electron-induced dipolar dissociation of gaseous IrBr(CO)3 into Br⁻ and Ir(CO)3⁺
functional: B2GP-PLYP-D3(BJ)//ωB97X-D3(BJ)
remark: not checked against measurements
Eth (thermochemical, 0 K): 8.06 eV

a-InGaZnO4 at a low density of 4.75 g/cm³, O atom (neighbours In at 2.06 Å (which has 3 O), Ga at 2.12 Å (5 O), In at 2.15 Å (6 O), In at 2.34 Å (5 O); 3.04 Å from the defect) at an O vacancy (charge +1; the missing O was bonded to 1 In, 1 Ga and 1 Zn; nearest metals In at 1.8 Å, Zn at 2.0 Å, Ga at 2.8 Å, In at 3.6 Å and Zn at 4.0 Å)
functional: r²SCAN
remark: not checked against measurements; a learned potential made the glass; this form is never the stable one in HSE06
isotropic hyperfine interaction constant of the ¹⁷O nucleus: -31.2 MHz
¹⁷O hyperfine tensor eigenvalue closest to zero: -17.9 MHz
¹⁷O hyperfine tensor eigenvalue of second-largest magnitude: -18.2 MHz
¹⁷O hyperfine coupling Azz (largest-magnitude principal value): -57.5 MHz

ferroelectric orthorhombic HfO2, O-site vacancy adjacent to an O-site vacancy, most stable configuration of each charge state
functional: DD-r²SCAN
remark: the pair may not be bound; a doubtful electronic state; its two charges lie on unlike sites or axes; not checked against measurements
ε(+4/+2) − Ev: 4.09 eV
pressure dependence of the (+4/+2) level above EV, d(ET − EV)/dP: -2 meV/GPa
pressure coefficient of the energy separation from the (+4/+2) level up to the CBM: 13 meV/GPa

diamond-cubic Ge, interstitial Zn
functional: r²SCAN with HSE06 band edges
remark: a charge may not be stable; a lower state may be missing; this method missed its lab check
highest stable charge q: 2 e

orthorhombic PtSi(102) surface (space group Pnma), outer planes as cut: Si/Si/Pt/Si at depths of 0.0/0.1/0.3/0.4 Å, axes: 5.7 × 3.6 × 6.0 Å
functional: RPBE//rev-vdW-DF2
remark: not checked against measurements
surface energy γ (at mid-range chemical potentials): 1.55 J m⁻²

cubic Al2Lu (space group Fd-3m), exactly stoichiometric
functional: r²SCAN + transition-state theory with r²SCAN vibrations
remark: this method missed its lab check on diffusion in compounds; a lower path may exist
diffusion activation energy Q at 300 °C for net transport of entire formula units (not tracer diffusion): 2.83 eV
log10[Df.u. (cm² s⁻¹)] for net mass transport of complete formula units, not tracer diffusion, at 100 °C: -39.7
log10[Df.u. (cm² s⁻¹)] for net mass transport of complete formula units, not tracer diffusion, at 300 °C: -26.3
log10[Df.u. (cm² s⁻¹)] for net mass transport of complete formula units, not tracer diffusion, at 400 °C: -22.6
pre-exponential factor of the net-transport (non-tracer) diffusion coefficient of whole formula units: 0.04 cm²/s
Va of Df.u. (net-transport diffusivity of whole formula units, not tracer): 1.42 atomic volumes

Ta at the [1-100](11-22) STGB in hcp Ru (tilt axis [1-100], boundary plane (11-22)), areal solute density 1/0.95 nm⁻²
functional: GGA-PBEsol
remark: only its sign in r2SCAN was checked against measurements
Rice-Wang change in cleavage work per impurity atom (negative when embrittling), impurity left in place on cleavage: 0.10 eV

amorphous Si3N4 with 4.3 NH2 and 4.3 NH per nm², (cyclopentadienyl)tris(dimethylamido)zirconium adsorbed, 1.16 nm² cell, gas at 10 Pa
functional: transition-state theory on ωB97M-V//r²SCAN+rVV10
remark: not checked against measurements; one patch of a glass that a learned potential made; the slab has a lower form
log10 of the equilibrium fractional coverage by the intact molecule at 250 °C, ignoring reactions: -4.3

amorphous SiO2 with 4.1 OH per nm², reaction Mo(CO)6 → Mo(CO)5* + CO at a full inhibitor layer of pivalic acid (bound by tBuCOOH + OH* → C5H9O2* + H2O; 2.8 per nm²), less one molecule per cell,, 1.45 nm² cell, gas at 10 Pa
functional: transition-state theory on optB88-vdW//r²SCAN+rVV10
remark: not checked against measurements; one patch of a glass that a learned potential made; the slab has a lower form; with estimated vibrations
log10 of the site-normalized net reaction rate in s⁻¹ at 150 °C, with competing channels neglected: -6.0
log10 of the site-normalized net reaction rate in s⁻¹ at 250 °C, with competing channels neglected: -4.8
log10 of the site-normalized net reaction rate in s⁻¹ at 350 °C, with competing channels neglected: -4.0

gas-phase dissociation MoCpCl(CO)2 → MoCp(CO)2 + Cl
functional: B2GP-PLYP-D3(BJ)//ωB97X-D3(BJ)
remark: not checked against measurements; a ground state's spin is unsure
energy required to break the bond at T = 0 K: 4.00 eV

rutile GeO2, interstitial W
functional: r²SCAN
remark: the spin is unsure; a lower state may be missing; this charge state isn't settled
W site-projected magnetic moment inside the PAW augmentation sphere, defect charge +3: 0.86 μ_B
W site-projected magnetic moment inside the PAW augmentation sphere, defect charge +2: 1.66 μ_B

the reaction C2H4* → CH2CH* + H* on Co(0001)
functional: rev-vdW-DF2
TS C···H distance (bond cleavage): 1.67 Å
transition-state imaginary-mode wavenumber with immobile slab atoms, sign dropped: 823 cm-1
net QTAIM charge on the adsorbate in the transition state: -0.53 e
zero-point energy contribution to the forward activation barrier: -0.15 eV

Zr2TlC MAX phase, structure optimized with r2SCAN
functional: LAK
mean Fermi velocity vF: 6.80 ×10⁵ m/s

H-terminated Si(001)-(2×1), neutral Sn atom on Si's site, simulation box cross-sectional area: 2.36 nm2
functional: RPBE//r²SCAN+rVV10
remark: r2SCAN+rVV10 missed its lab check
segregation energy from the ninth atomic layer to the top atomic layer (negative if favourable): -0.21 eV
segregation energy from the ninth atomic layer to the second atomic layer (negative if favourable): -0.22 eV
segregation energy from the ninth atomic layer to the third atomic layer (between the dimer rows) (negative if favourable): -0.31 eV
segregation energy from the ninth atomic layer to the third atomic layer (under a dimer row) (negative if favourable): 0.05 eV
segregation energy from the ninth atomic layer to the fourth atomic layer (between the dimer rows) (negative if favourable): -0.23 eV
segregation energy from the ninth atomic layer to the fourth atomic layer (under a dimer row) (negative if favourable): 0.13 eV

bare Mo(110) slab, reaction Ru(EtCp)2 → Ru(EtCp)* + EtCp* (Ru(EtCp)2 = bis(ethylcyclopentadienyl)ruthenium) at a full inhibitor layer of butylphosphonic acid (bound by BuPO3H2 → PC4H10O3* + ½ H2; 5.9 per nm²), less one molecule per cell,, 1.54 nm² of surface per supercell
functional: r²SCAN+rVV10
remark: not checked against measurements; a surface atom is drawn up, over an unknown barrier; from a constrained structure, not a true saddle; its electronic state is in doubt; the reference layer relaxed to a lower form
ΔE‡ relative to the separated reactants: 8.53 eV
activation barrier relative to the adsorbed state: 9.19 eV
shift of the transition-state energy by the inhibitor, inhibited less uninhibited surface, each at its best site: 11.02 eV

gas-phase ligand exchange Rh(acac)3 + AlH3 → RhH(acac)2 + AlH2(acac), acac: acetylacetonate
functional: transition-state theory with Eckart tunneling on r²SCAN-D4//ωB97X-D3(BJ)
remark: not checked against measurements
log₁₀[k∞(100 °C)/(cm³ molec⁻¹ s⁻¹)]: -18.1
log₁₀[k∞(200 °C)/(cm³ molec⁻¹ s⁻¹)]: -17.0
log₁₀[k∞(300 °C)/(cm³ molec⁻¹ s⁻¹)]: -16.2
log₁₀[k∞(400 °C)/(cm³ molec⁻¹ s⁻¹)]: -15.7